Simulation summary

Calculations on ScGe2 in Cmcm with MACE-MPA-0 (machine-learned potential) yield an enthalpy of formation of -0.58 eV/atom.
In the lab, unstrained CuAlS2 (I-42d) shows a hole mass of 1.1 m_e (single crystal, heavy holes, topmost valence band V1, from exciton translation mass 1.0-1.3, exciton reflectivity analysis). Calculations on copper aluminum sulfide in P4$_{2}$/m (lattice parameters set to CuAlSe$_{2}$ values) with SCAN yield a hole eff. mass (directional harmonic avg.) of 1.535 m₀.
Calculations on SnHf$_{3}$ in Pm$\bar{3}$n with HSE06 yield a min. optical phonon freq. at Γ (imag. as negative) of 67.51 cm-1.
Calculations on CrRbS$_{2}$O$_{8}$ in P$\bar{3}$ with r²SCAN yield a calculated band gap of 3.00 eV.